DFT results

Q: What does PBEsol on HSE06 geometries give for Na on Mg's site next to interstitial H in MgO (Fm-3m) (charge -1, spin 1/2, about C3v symmetry, nucleus: Mg with 6 O at 2.05 to 2.14 Å, 3.45 Å from the atom with the most spin, mean of 6 alike) (remark: this charge is never the stable one)?
A: The ²⁵Mg quadrupolar coupling constant CQ is -2.45 MHz and the local spin population from Voronoi analysis is 0.002 electrons.